Simulation summary

hexagonal Se2 Sn1 Ta1 (space group P-6m2) was studied in r2SCAN+SOC, where its near-Fermi-level density of states (DOS, window half-width ≈ 0.2 eV) equals 0.377 states/eV per atom and its average electron speed at the Fermi level equals 5.060 10⁵ m/s.